At the r²SCAN level, a (101) slab of monoclinic Cs$_{2}$RbKHf$_{2}$Mo$_{2}$N$_{8}$ (space group P2$_{1}$, #4) shows an E$_{surf}$ of 1.15 J/m^2.

According to r2SCAN+rVV10, a (100) slab of cubic RbRu(CN)$_{3}$ (space group Fm$\bar{3}$m, #225) (remark: may be polar) has an E$_{surf}$ of 0.66 J/m^2.

According to r²SCAN, the (106) surface of Li2AgIn2AlTe6 (space group I-42d) has an E$_{surf}$ of 0.36 J/m^2.

At the r2SCAN+rVV10 level, the (101) surface of NaCaMgSbO (space group Pmmm) shows an E$_{surf}$ of 0.67 J/m^2.

At the r²SCAN level, a (001) slab of perovskite CaFeO$_{3}$ (space group Pnma, #62) shows an E$_{surf}$ of 1.05 J/m^2.

At the r2SCAN+rVV10 level, a (101) slab of tetragonal InPb$_{2}$Bi (space group P4/mmm, #123) shows an E$_{surf}$ of 0.48 J/m^2.

At the r2SCAN+rVV10 level, a (11$\bar{2}$0) slab of hexagonal HgCd$_{2}$ (space group P6$_{3}$/mmc, #194) shows an E$_{surf}$ of 0.64 J/m^2.

At the r2SCAN+U level, the (001) surface of NiPtO3 (space group C2/m) (remark: may be polar) shows an E$_{surf}$ of 1.25 J/m^2.